{"compound": "iridium", "space_group": "No. 225", "system": "decohesion at a (111) layer of interstitial hydrogen atoms, 15.63 H per nm² or 1 per primitive cell of the plane, neutral cell, cut between atomic planes 2.22 Å apart, with H on the relaxed surface after cleaving", "method": "r²SCAN", "work function Φ (of the face with H) [eV]": 5.55}
{"compound": "rhodium", "space_group": "No. 225", "system": "(3 3 -1) facet, unreconstructed, vicinal to (110)", "method": "RPBE on rescaled PBEsol geometries", "remark": "not checked against measurements", "work function Φ [eV]": 4.56}